Calculated properties

compound; case; theory; remark; oxygen-17 quadrupolar coupling C_Q [MHz]; EFG tensor asymmetry
In2O3 (amorphous); "O atom (bonded to 3 In; 3.79 Å from the defect) at an O vacancy holding one H (charge -1; as H on metal; the missing O was bonded to 3 In; nearest metals In at 1.7 Å, In at 1.9 Å, In at 2.2 Å, In at 3.3 Å and In at 3.7 Å)"; r²SCAN; "such values missed their lab check; a learned potential made the glass; the structure isn't a minimum in HSE06; it may ionize in a larger cell; metals trap two of the electrons, and in HSE06 such forms are almost never as stable as charge +1"; 5.23; 0.35